DFT results

104° asymmetric (2 -3 5)/(-1 0 -1) grain boundary in NiSi (structure type MnP) decorated with O interstitials, MLIP stability rank 111/156 (rank 1 most stable), solute coverage 0.79 atoms/nm² by r²SCAN (remark: not checked against measurements; may depend on the cell's size) => segregation energy relative to the most stable site in bulk NiSi (negative if bound) -0.24 eV